With DFT (r2SCAN), we obtain for Mg₂GaVO₆ (R3, #146) a vibrational free energy (50 K) of 74 meV/atom, a vibrational free energy (100 K) of 73 meV/atom, a vibrational free energy (200 K) of 67 meV/atom, a vibrational free energy (298 K) of 54 meV/atom, a vibrational free energy (600 K) of -21 meV/atom and a vibrational free energy (1000 K) of -175 meV/atom.